Calculated properties

With optB86b-vdW, we obtain for a (0 1 0)-oriented surface of Sc2S3 (discandium trisulfide) [C2/c] (slab thickness = 21.7 Å) a valence band maximum below the vacuum level of 5.82 eV.
Calculations on the neutral V(F) defect (site 4 of 4) in TlCdZrF7 [Cmcm] (vs. pure elements, 40 atoms/cell) with DFT (LDA) (remark: doubtful: it includes the strain energy of another functional's geometry) yield a defect formation enthalpy ΔH_f of 5.42 eV.